DFT results

Compound  System  Functional  Remark  Result
adsorbate-free Ru (0001) facet  surface Ru atom (bonded to 9 Ru, and to O of the adsorbate; 0.1 Å above the adsorbate-free surface's top heavy atom) beside intact adsorbed SiMe3(OEt), θ = 0.99 nm⁻²  r2SCAN+rVV10  at best metastable, as a reacted form is lower  d$_{min}$(Ru–Ru) 2.62 Å; maximum Ru–Ru bond length 2.73 Å; Ru–O(ads) bond length 2.36 Å
3C-GaP  point defect Ti$_\text{Ga}$, energetically preferred configuration in each charge state  HSE  not checked against measurements  one third of the trace of the isotropic elastic dipole tensor, Tr(P)/3, in the -1 charge state with the Fermi energy at the valence-band edge (positive if the defect expands the lattice) 3.8 eV
a-Si$_3$N$_4$ with 4.3 NH$_2$/nm² and 4.3 NH/nm²  reaction Mo(PhEt)2 → Mo(PhEt)* + PhEt (Mo(PhEt)2 = bis(ethylbenzene)molybdenum), 1.16 nm² surface unit cell, gas-phase pressure of 10 Pa  transition-state theory on rev-vdW-DF2//r2SCAN+rVV10  this method missed its lab check on sticking probabilities; a lower path may exist; a structure isn't fully relaxed; an upper limit; crowded by its periodic images; from a constrained structure, not a true saddle; its edge-sharing tetrahedra may be unusually reactive; one patch of a glass that a learned potential made; the slab has a lower form; with estimated vibrations  log10 of the net turnover frequency in s⁻¹ at 150 °C, neglecting competing reactions -15.1; log10 of the net turnover frequency in s⁻¹ at 250 °C, neglecting competing reactions -12.8; log10 of the net turnover frequency in s⁻¹ at 350 °C, neglecting competing reactions -11.2; log10 of the net turnover frequency in s⁻¹ at 450 °C, neglecting competing reactions -10.0
sublimation 1/2 Ga2(NMe2)4(Me)2(s) → GaC5H15N2(g)  molecular solid, space group P21/c, 4 f.u. per primitive cell, ordered approximation to the disordered crystal  rev-vdW-DF2  this method missed its lab check on differences between like compounds; probably too high, as the crystal has no thermal expansion or disorder  entropy of sublimation at 298 K and 1 bar 226 J/(mol K)